Computed values

Compound; Symmetry; Functional; Result
Cs4Th3PuS8; R-3m, No. 166; r2SCAN+rVV10; density of states at the Fermi energy including spin-orbit interaction 0.47 per eV per atom
BaCuOsO5; C2/c, No. 15; DFT-r2SCAN; density of states at the Fermi energy including spin-orbit interaction 0.35 per eV per atom
LaNi4Au; P-6m2, No. 187; DFT-r2SCAN; density of states at the Fermi energy including spin-orbit interaction 0.76 per eV per atom
Y3BiS2; P-3m1, No. 164; DFT-r2SCAN; density of states at the Fermi energy including spin-orbit interaction 0.34 per eV per atom
MnCoPt3; Cmcm, No. 63; DFT-r2SCAN; "density of states at the Fermi energy including spin-orbit interaction 0.56 per eV per atom; cohesive energy Ec including the spin-orbit interaction 5.03 eV per atom"
LaEuAu2; P2_1/m, No. 11; DFT-r2SCAN; density of states at the Fermi energy including spin-orbit interaction 0.92 per eV per atom
La2MgNi4Sb3; P-4m2; DFT-r2SCAN; density of states at the Fermi energy including spin-orbit interaction 0.56 per eV per atom
Hf6Ni2N; C2/m; DFT-r2SCAN; "density of states at the Fermi energy including spin-orbit interaction 0.69 per eV per atom; cohesive energy Ec including the spin-orbit interaction 6.26 eV per atom"
Fe2IrPd; P4/mmm, No. 123; DFT-r2SCAN; density of states at the Fermi energy including spin-orbit interaction 0.65 per eV per atom
Y6BiSe4; Cmcm, No. 63; r2SCAN+rVV10; density of states at the Fermi energy including spin-orbit interaction 0.55 per eV per atom
Tl3YbSe3; P2_1/m, No. 11; r2SCAN+rVV10; density of states at the Fermi energy including spin-orbit interaction 0.49 per eV per atom
Ca2PtGa3; P6_3/mmc, No. 194; DFT-r2SCAN; density of states at the Fermi energy including spin-orbit interaction 0.32 per eV per atom